[r²SCAN with half a core hole] amorphous Ga-Zn-O with Ga:Zn = 5:1, O atom (neighbours Ga at 1.81 Å (which has 4 O), Zn at 1.88 Å (3 O), Zn at 1.96 Å (4 O)), quenched sample no. 6, free of defects, convolved with a 1 eV broadening function, energies calibrated on the observed peak of ZnO (remark: not checked against measurements; a learned potential made the glass): X-ray absorption cross-section σ at O K-edge peak 1 of 4 = 0.80 Mb, peak absorption cross section at the oxygen K edge (2nd peak out of 4) = 1.18 Mb, O K-edge XANES peak cross-section (peak 3 of 4) = 0.89 Mb, σ_abs at the 4th of 4 O K-edge maxima = 0.46 Mb
[LAK with a full core hole on r²SCAN geometries] amorphous In-Ga-Zn-O (In:Ga:Zn = 5:1:3), O atom (neighbours Ga at 1.85 Å (which has 4 O), In at 2.15 Å (6 O), In at 2.20 Å (5 O)), quenched sample no. 5, free of defects, convolved with a 1 eV broadening function, energies calibrated on the observed peak of ZnO (remark: not checked against measurements; a learned potential made the glass): X-ray absorption cross-section σ at O K-edge peak 1 of 2 = 0.90 Mb, peak absorption cross section at the oxygen K edge (2nd peak out of 2) = 0.93 Mb
[r²SCAN with half a core hole] amorphous In-Ga-Zn-O (In:Ga:Zn = 2:1:1), O atom (neighbours Ga at 1.85 Å (which has 5 O), Zn at 1.90 Å (4 O), In at 2.21 Å (6 O)), quenched sample no. 8, free of defects, convolved with a 1 eV broadening function, energies calibrated on the observed peak of ZnO (remark: not checked against measurements; a learned potential made the glass): O K-edge peak absorption cross section (single peak) = 1.18 Mb
[r²SCAN with a full core hole] amorphous In-Zn-O with In:Zn = 2:1, O atom (neighbours Zn at 1.96 Å (which has 4 O), In at 2.04 Å (5 O), In at 2.13 Å (6 O)), quenched sample no. 6, free of defects, convolved with a 1 eV broadening function, energies calibrated on the observed peak of ZnO (remark: not checked against measurements; a learned potential made the glass): X-ray absorption cross-section σ at O K-edge peak 1 of 3 = 0.93 Mb, peak absorption cross section at the oxygen K edge (2nd peak out of 3) = 1.00 Mb, O K-edge XANES peak cross-section (peak 3 of 3) = 0.41 Mb
[r²SCAN with half a core hole] amorphous Ga-Zn-O with Ga:Zn = 2:1, O atom (neighbours Ga at 1.81 Å (which has 4 O), Ga at 1.84 Å (5 O), Zn at 2.06 Å (4 O)), quenched sample no. 8, free of defects, convolved with a 1 eV broadening function, energies calibrated on the observed peak of ZnO (remark: not checked against measurements; a learned potential made the glass): O K-edge peak absorption cross section (single peak) = 1.25 Mb
[r²SCAN with half a core hole] amorphous In-Zn-O with In:Zn = 1:2, mean spectrum of 8 random O atoms, quenched sample no. 3, free of defects, convolved with a 1 eV broadening function, energies calibrated on the observed peak of ZnO (remark: not checked against measurements; a learned potential made the glass): X-ray absorption cross-section σ at O K-edge peak 1 of 2 = 1.04 Mb, peak absorption cross section at the oxygen K edge (2nd peak out of 2) = 0.88 Mb
[LAK with a full core hole on r²SCAN geometries] amorphous In-Zn oxide (In:Zn = 5:1), O atom (neighbours Zn at 2.09 Å (which has 4 O), In at 2.11 Å (5 O), In at 2.16 Å (5 O), In at 2.21 Å (6 O)), defect-free, quenched sample 6, 1 eV broadening, energy scale calibrated to ZnO's measured peak (remark: not checked against measurements; a learned potential made the glass): X-ray absorption cross-section σ at O K-edge peak 1 of 2 = 0.92 Mb, peak absorption cross section at the oxygen K edge (2nd peak out of 2) = 0.94 Mb
[LAK with a full core hole on r²SCAN geometries] amorphous In-Ga-O with In:Ga = 1:5, O atom (of a hydroxyl; neighbours Ga at 2.07 Å (which has 5 O), In at 2.24 Å (6 O), In at 2.26 Å (6 O); H at 0.978 Å; 0.98 Å from the defect) at interstitial H (charge +1; as a hydroxyl; nearest metals In at 2.4 Å, Ga at 2.5 Å, In at 2.6 Å, Ga at 3.0 Å and Ga at 3.4 Å), broadening = 1 eV, energy calibrated to expt. ZnO peak (remark: not checked against measurements; a learned potential made the glass): X-ray absorption cross-section σ at O K-edge peak 1 of 3 = 1.59 Mb, peak absorption cross section at the oxygen K edge (2nd peak out of 3) = 0.79 Mb, O K-edge XANES peak cross-section (peak 3 of 3) = 0.75 Mb